DFT results

CuZr2Hf3ScTe2 (Amm2, No. 38), element: Te
functional: r²SCAN+rVV10
V_zz(Te): -6.25 10²¹ V/m²
tellurium quadrupole asymmetry parameter: 0.30